First-principles data

[ωB97M-V/SMD//B3LYP-D4 with no outer waters] aqueous [Zn(HO2)(H2O)5]⁺, octahedral, singlet, ligand bound by 1 O, protonated at O; ligand, in any protonation state: peroxide: Wiberg index of the zinc–oxygen bond to the ligand = 0.19, WBI_min(Zn–OH2) = 0.10, maximum zinc–water bond order (Wiberg) = 0.11